Cd₇Se₆Te (R3m, no. 160), Bi_{Cd} (site 5 of 7), substituted fraction x = 1/21 / PBEsol (remark: doubtful: it includes the strain energy of another functional's geometry) / ΔE_sub: 1.66 eV